Simulation summary

| crystal | space group | theory | DOS within ~0.2 eV of E_F [states/eV per atom] | mean carrier speed at the Fermi energy [10⁵ m/s] |
|---|---|---|---|---|
| Zr2AuAg | P4mm | rSCAN | 0.525 | 4.931 |